Q: What does LMBJ give for a Sn-for-Ga substitution (next to 4 Sb) in Al₂Ga₄AsSb₅ in P1 (1/12 substitution)?
A: The computed widest gap near the Fermi level is 0.933 eV and the computed gap between filled and empty levels is 0.000 eV.

Task: estimate the CAM-B3LYP result for a neutral Ga-on-As antisite (site 1 of 3) in Al₃Ga₅P₅As₃ in Pm (supercell of 32 atoms) (remark: doubtful: the moment doesn't fit the electron count, so bands are partly filled on this k-mesh).
Answer: computed widest gap near the Fermi level 0.265 eV, computed gap between filled and empty levels 0.000 eV, net spin moment of the cell 1 μB and largest spin moment on one atom 0.146 μB

Task: estimate the DFT-PBEsol result for Au₄InTlK₂I₈ in P222 (remark: doubtful: two programs disagree under PBEsol).
Answer: hole mass (harmonic mean over directions) 2.322 m_e

Q: What does DFT-PBEsol give for a neutral Ni vacancy (site 1 of 2) in MoPtNi2 in Pnma (32-atom cell)?
A: The density of states within about 0.4 eV of the Fermi level is 0.814 states/eV per atom.

Task: estimate the EAM (force field) result for Cu₄AgNiCo₆ in Cm.
Answer: transverse speed of sound in a polycrystal 2.335 km/s and elastic Debye temperature 341.2 K

Q: What does DFT-r2SCAN give for a Ga-for-Ge substitution in GeSi₄C₄Sn in Cm (1/5 substitution)?
A: The density of states within about 0.4 eV of the Fermi level is 0.086 states/eV per atom.

Q: What does DFT-HSE06 give for the (110) surface of Hf3Pd5 in P4/mmm (9.6 Å film) (remark: doubtful: it includes the strain energy of another functional's geometry)?
A: The surface energy is 1.63 J/m2.

Q: What does DFT-r2SCAN give for the (11-20) surface of NiAgCu3 in R3m (6.5 Å film)?
A: The work function is 4.31 eV.

Q: What does r²SCAN+rVV10 give for TcSr₂O₄ in I4/mmm?
A: The computed band gap is 0.00 eV.

Task: estimate the DFT-HSE06 result for the Nb₂Zr₂C₃ (112̄0) surface in R3̄m (4.8 Å thick film) (remark: doubtful: it includes the strain energy of another functional's geometry).
Answer: surface energy 2.91 J/m2

Task: estimate the DFT-r2SCAN result for Zn2SiO4 in R-3.
Answer: mean electronic relative permittivity 2.972, long-wavelength refractive index (mean over directions) 1.724 and birefringence (extraordinary less ordinary index) 0.030
As measured, Zn2SiO4 (R-3) has a refractive index of 1.691 (willemite, at 589 nm) and a size of the birefringence of 0.03 (willemite, at 589 nm).

Q: What does DFT (LDA) give for the wurtzite GaP (112̄0) surface in P6₃mc (3.8 Å thick film)?
A: The ionization energy is 5.77 eV.
Experimentally, GaP (F-43m) has an ionisation energy of 6.01 eV.

Task: estimate the MS-PBEl result for a Ca-for-Pt substitution in MoPt2-type Pt₂W (25% Ca substitution).
Answer: density of states within about 0.4 eV of the Fermi level 0.723 states/eV per atom

Task: estimate the DFT-HSE06 result for the Nb₂Ta₂Ti (100) surface in C2/m (6.7 Å thick film).
Answer: work function 3.84 eV

Q: What does MACE-MPA-0 (machine-learned potential) give for the (101) surface of La2Ta2O5Se2 in I4/mmm (8.0 Å film)?
A: The surface energy is 0.61 J/m2.

Q: What does DFT-HSE06 give for a neutral Zr vacancy (site 1 of 3) in Zr₅N₂ in P1̄ (28-atom supercell, N-rich conditions) (remark: doubtful: it includes the strain energy of another functional's geometry)?
A: The defect formation energy is 2.51 eV.